First-principles data

| Crystal | Space group | Case | Functional | Remark | Result |
|---|---|---|---|---|---|
| β-Si3N4(0001) terminated with 6.0 NH2 and 6.0 NH groups per nm² | - | reaction N-H* + SiH4 → N-SiH3* + H2 (first ligand exchange), 1.50 nm² cell | ωB97M-V//r²SCAN+rVV10 with a CCSD(T) cluster correction | not checked against measurements | adsorption energy before reaction, E(adsorbed) − E(separated) -0.26 eV; E_rxn (separated products vs. separated reactants) -0.60 eV; reaction energy to the adsorbed product state, referenced to the separated reactants, before desorption -0.67 eV; desorption energy of the gas-phase product 0.07 eV |
| CH3CH2CH2CH/NbSi2(10-12) (Si-terminated) | - | - | optB88-vdW//rev-vdW-DF2 | the same calculation in rev-vdW-DF2 missed its lab check | E_form using CH4 gas and H2 gas as references 2.16 eV |
| anatase TiO2 with 4 Ga for Ti and 2 O vacancies in 8 formula units | - | lowest arrangement found, stress-free, space group P1, the ideal anatase cell's axes a ≤ b, single domain at 0 K and fixed strain | r²SCAN+rVV10 with PBEsol's Born charges and ε∞ | this method missed its lab check; the anatase cell is probably only metastable; the anatase cell is partly reconstructed | smallest principal value of the zero-frequency dielectric tensor 13.1; middle eigenvalue of the static dielectric tensor 18.7; max. principal static k-value 23.3 |
| Ru/o-Hf0.5Zr0.5O2/Ru stack in short circuit ((111)-oriented Pca2_1 film, (0001)-oriented metal) | - | 6 cation planes thick, ordered alloy, hcp Ru strained to fit the film, abrupt single-domain model, polarization counted from cubic fluorite, with 1/4 O removed for each outermost cation at its top interface, at the bottom electrode | RPBE on r²SCAN+rVV10 geometries | the same calculation in r2SCAN+rVV10 missed its lab check; includes any change in the interface's bonding | change in electron Schottky barrier height on polarization reversal (P away from minus toward the electrode) -0.21 eV |
| otherwise H-covered Ge(001)-2×1 | - | reaction SnH4(g) → SnH3* + H* (dissociative adsorption) at the two atoms of one dimer (bare Ge and bare Ge), 2.56 nm² cell | rev-vdW-DF2//r²SCAN+rVV10 | r2SCAN+rVV10 missed its lab check on barriers | forward reaction barrier from the adsorbed state 0.27 eV; ΔETS with reactants at infinite separation as reference -0.18 eV; activation energy for the back reaction 1.48 eV; overall activation energy, largest rise from any state to a later one 0.27 eV |
| gas-phase reaction MoCl5 + Si(OH)(OSiH3)3 → Mo(OH)Cl4 + SiCl(OSiH3)3 | - | second reactant: a molecular model of a lone silanol; surface modeled: silica | ωB97X-D3(BJ) | - | length of the first reactant's molybdenum–chlorine bond undergoing reaction 2.28 Å; MBO(Mo–Cl) for the reacting bond in the first reactant 1.13; Mo partial charge in the first reactant (Hirshfeld scheme) 0.65 e; bond distance d(Si–O) (reactant 2, reacting bond) 1.63 Å; Si-O Mayer BO (reacting bond, reactant 2) 1.34; Hirshfeld partial charge on Si at the reaction site of the second reactant 0.61 e |
| β-gallium oxide | - | gallium-site gold, in its lowest form at each charge | DFT-r2SCAN | not checked against measurements | relaxation volume ΔV_rel of the +2 charge state, Fermi energy at the valence band edge 4.4 Å^3; relaxation volume for q = +2, EF at the CBM 18.8 Å^3; dE_f/dε_∥ ((001) biaxial strain, tension positive, charge state +2, EF = E_VBM) -56 meV/%; strain coefficient of the formation energy for uniaxial stress along [100], tension positive, charge state q = +2, EF = VBM 16 meV/% |
| SiGe | F-43m | recoil event initiated on the silicon sublattice, bonded to 4 Ge, 144-atom cell at 0 K, kicked about 3° off [100], 53° from pointing at a bonded neighbour, on a line that passes 1.8 Å from the Ge atom 4.2 Å ahead | r²SCAN molecular dynamics | not checked against measurements | TDE for any surviving defect 18.0 eV; minimum recoil energy to create a vacancy–interstitial pair of either the recoiling atom or another atom 18.0 eV |
| ZrNiGa | P-62m | r2SCAN structure | DFT-r2SCAN | - | specific Sharvin conductance, (0001) plane 0.573 ×10¹⁵ S/m²; specific Sharvin conductance, (10-10) plane 0.0843 ×10¹⁵ S/m²; specific Sharvin conductance, (11-20) plane 0.0853 ×10¹⁵ S/m²; specific Sharvin conductance, (10-11) plane 0.495 ×10¹⁵ S/m² |
| Pb_Se defect in a free-standing 2H-WSe2 monolayer | - | - | DFT-HSE06 | not checked against measurements | formation energy when neutral (from fcc Pb and solid Se) 3.06 eV |
| amorphous In-Ga-Zn oxide (In:Ga:Zn = 3:1:2) | - | In atom (neighbours O at 2.07, 2.09, 2.09, 2.30 and 2.37 Å; nearest metal Zn at 2.87 Å; 4.83 Å from the defect) at an O vacancy (charge +1; the missing O was bonded to 3 In and 1 Zn; nearest metals Zn at 1.7 Å, In at 2.1 Å, In at 2.4 Å, In at 2.7 Å and In at 3.4 Å) | LAK on r²SCAN geometries | not checked against measurements; a learned potential made the glass; it may ionize in a larger cell; the isotropic part lacks core polarization; this form is never the stable one in HSE06 | ¹¹⁵In isotropic hyperfine coupling constant 118 MHz; A_min(¹¹⁵In) (hyperfine principal value of smallest magnitude) 117 MHz; middle eigenvalue of the In-115 hyperfine matrix (ordered by magnitude) 117 MHz; ¹¹⁵In hyperfine coupling tensor principal component (largest in magnitude) 120 MHz |
| H-terminated Si(111) with one H per top-layer Si atom | - | etch step (*Si)3SiH + HF(g) + H2O(g) → (*Si)3SiF + H2(g) + H2O(g) (HF replacing H, with H2O as the proton's relay), 1.15 nm² cell | ωB97M-V//r²SCAN+rVV10 | r2SCAN+rVV10 missed its lab check on barriers | intrinsic barrier from the adsorbed state 1.37 eV; saddle-point energy relative to the separated reactants 0.75 eV; reverse barrier from the adsorbed products 1.95 eV |
| (221) twin boundary in MnP-type NiSi | - | - | DFT-r2SCAN | not checked against measurements | bulk work of separation W_sep for the same planes as the GB 3.84 J/m2 |
| amorphous SiO2 surface bearing 4.1 OH groups per nm² | - | tetrakis(dimethylamido)hafnium adsorbed on a full inhibitor layer of benzotriazole (bound by benzotriazole + OH* → C6H4N3* + H2O; 2.1 per nm²), less one molecule per cell,, 1.45 nm² cell | optB88-vdW//r²SCAN+rVV10 | not checked against measurements; one patch of a glass that a learned potential made; the reference layer relaxed to a lower form; the slab has a lower form | non-dissociative adsorption energy (negative if bound) -1.16 eV |
| gas-phase reaction MgPhCl → MgCl + Ph | - | - | a collision-limit estimate on r²SCAN-D4//PBE0-D3(BJ) | not checked against measurements | upper limit of log10 k∞ (k∞ in s⁻¹) at 200 °C -11.8; upper limit of log10 k∞ (k∞ in s⁻¹) at 300 °C -6.6; upper limit of log10 k∞ (k∞ in s⁻¹) at 400 °C -2.9 |
| reaction Ni(cyclo[C(CHCH3)CHCHCHCH])* → Ni* + cyclo[C(CHCH3)CHCHCHCH]* on Ni-terminated δ-Ni2Si(100) (axes b < a < c) | - | - | harmonic transition-state theory on r²SCAN+rVV10//rev-vdW-DF2 | the same calculation in rev-vdW-DF2 missed its lab check on barriers | log10(kf/s⁻¹) at 200 °C 2.5; log10(kf/s⁻¹) at 300 °C 4.4; log10(kf/s⁻¹) at 400 °C 5.7; lg(k_rev/s⁻¹) at 300 °C, site-normalised, unit coverages 9.6 |
| gaseous Al(iBu)Cl2 | - | name: dichloro(isobutyl)aluminium | CCSD(T)//ωB97X-D3(BJ) | - | VIE 10.32 eV; adiabatic ionization energy 9.35 eV |
| gas-phase dissociative electron attachment e⁻ + SiH2Et → SiH2 + C2H5⁻ | - | - | PBE0-D3(BJ)//ωB97X-D3(BJ) | not checked against measurements | thermodynamic threshold (T = 0 K) 3.11 eV |
| surface reaction between IrF6* and AlH2* giving IrF5* and AlH2F* on iridium (111) | - | - | harmonic transition-state theory on r²SCAN+rVV10//rev-vdW-DF2 | the same calculation in rev-vdW-DF2 missed its lab check on barriers; a bond is so stretched that an adsorbate may be little more than its pieces; a lower path, on which other bonds change too, may exist | common logarithm of the rate constant of the forward reaction in s⁻¹ per site, at 200 °C and unit coverages 11.1; common logarithm of the rate constant of the forward reaction in s⁻¹ per site, at 300 °C and unit coverages 11.3; common logarithm of the rate constant of the forward reaction in s⁻¹ per site, at 400 °C and unit coverages 11.4; lg(k_rev/s⁻¹) at 300 °C, site-normalised, unit coverages -18.7 |
| BH3(ads) on Rh(211) | - | - | rev-vdW-DF2 | this method missed its lab check on binding energies | harmonic ΔG_ads at 200 °C, 10 Pa -1.58 eV; harmonic ΔG_ads at 300 °C, 10 Pa -1.34 eV; harmonic ΔG_ads at 400 °C, 10 Pa -1.09 eV |
| reduced-density amorphous InGaZnO4 (ρ = 4.75 g cm⁻³) | - | In atom (bonded to 6 O; 2.61 Å from the defect) at interstitial H (charge -1; as a hydroxyl; nearest metals In at 2.6 Å, Zn at 2.7 Å, In at 2.7 Å, Ga at 3.0 Å and Ga at 3.1 Å) | LAK on r²SCAN geometries | such values missed their lab check, which had only other elements; a learned potential made the glass; metals trap two of the electrons, and in HSE06 such forms are almost never as stable as charge +1 | indium-115 quadrupolar coupling C_Q 272 MHz |
| gas-phase reaction TiCp(NMe2)3 → TiCp(NMe2)2 + NMe2 | - | - | ωB97M(2)//PBE0-D3(BJ) | not checked against measurements | bond-breaking enthalpy at 298 K 290.6 kJ mol⁻¹ |
| hexagonal lanthanum oxide | P-3m1 | lanthanum-site silicon, in its lowest form at each charge | DFT-HSE06 | not checked against measurements | lowest of the three principal elastic dipole components, charge +1, Fermi level pinned to the VBM (positive = lattice dilation) -9.6 eV; intermediate principal component of the defect elastic dipole in charge state +1, Fermi energy at the valence-band maximum, positive for a defect that expands the host -9.6 eV; highest principal component of the elastic dipole tensor, P_max (charge state +1, Fermi level at the valence band maximum, positive for expansion of the host) 4.8 eV |
| arsenic dangling bond backed by two gallium atoms in the vicinity of the interface of Al2O3 with arsenic-terminated GaAs(001) | - | 0.7 Å into the GaAs from interface 1, the upper As-terminated (001) face of GaAs against Al2O3 | DFT-HSE06 | one site in one model; a metastable level; this method failed its lab check on Si and SiC; includes rebonding | defect transition level above the valence band of GaAs for charge 0 → +1, without lattice relaxation after the transition 0.21 eV; Franck-Condon shift in the final state of the 0 → +1 charge transition 0.84 eV; mass-weighted distortion ΔQ (+1/0) 5.0 amu^½ Å |
| gas-phase reaction ScCp2(OEt) → ScCp2 + OEt | - | - | a collision-limit estimate on CCSD(T)//PBE0-D3(BJ) | not checked against measurements | upper limit of log10 k∞ (k∞ in s⁻¹) at 200 °C -30.6; upper limit of log10 k∞ (k∞ in s⁻¹) at 300 °C -21.8; upper limit of log10 k∞ (k∞ in s⁻¹) at 400 °C -15.6 |
| reaction ClF2(g) + e⁻ → ClF⁺(g) + F(g) + 2e⁻ | - | - | r²SCAN-D4//ωB97X-D3(BJ) | not checked against measurements | thermodynamic threshold (T = 0 K) 13.69 eV |
| aluminum nitride | P63mc | perfect a-type screw dislocation in the basal plane, Burgers vector 1/3⟨11-20⟩, line along ⟨11-20⟩, core structure: glide set, reconstructed with a double period, dipole array with cores 15 Å apart | DFT-r2SCAN | not checked against measurements | Ec at r0 = b 1.388 eV/Å; line energy of the dislocation, sum of core energy and elastic strain energy 2.018 eV/Å; elastic energy prefactor Kb²/(4π) of the dislocation line 0.620 eV/Å; dislocation excess volume per unit length 2.0 Å³/Å |
| dissociative electron capture by gaseous TiCl4(OH2) to give TiCl3(OH2)⁻ and atomic chlorine | - | - | B2GP-PLYP-D3(BJ)//ωB97X-D3(BJ) | not checked against measurements | thermodynamic threshold (T = 0 K) 1.74 eV |
| the aqueous cleavage of the Si-O bond of Si(OSi(OH)3)(OH)2-OSi(OH)3 (a cluster model of SiO2) by HF2⁻ | - | 3 further explicit waters, etchant at 1 mol/L, associative path | ωB97M-V/SMD//B3LYP-D4 | this method missed its lab check; the change with temperature is unreliable | Gibbs free energy barrier at 80 °C (largest rise from the reactants or any preceding minimum) 44.4 kJ mol⁻¹; log10 of the Eyring rate constant per bond (s⁻¹) at 80 °C and 1 M etchant 6.3 |
| fluorine incorporated in place of oxygen in an amorphous oxide of In, Ga and Zn in the atomic ratio 5:1:3 | - | - | DD-PBE0 | a learned potential made the glass; not checked against measurements; some sites trap no further electrons; some of its traps are shallow in r2SCAN, and may ionise in a larger cell | site-to-site standard deviation of the +1/-1 thermodynamic transition level 0.31 eV |
| scandium trialuminide | Pm-3m | scandium-site chromium, rich limits set by the pure elements or spontaneous vacancies, ignoring other compounds | DFT-r2SCAN | not checked against measurements | Cr impurity formation energy in the Al-rich limit, referenced to bulk Cr 0.02 eV; Cr impurity formation energy in the Sc-rich limit, referenced to bulk Cr 1.99 eV |
| wurtzite gallium nitride | - | nickel interstitial, in its lowest form at each charge | DFT-HSE06 | not checked against measurements | relaxation volume in charge state 0 12.9 Å^3; strain derivative of the formation energy in charge state 0 under tensile biaxial strain in the (001) plane -255 meV/%; strain derivative of the defect formation energy for uniaxial stress along [100] (tensile strain positive), charge state 0, minimum over defect orientations -99 meV/%; dE_f/dε for uniaxial stress ∥ [100] (ε > 0 in tension, q = 0, max. over orientations) -62 meV/% |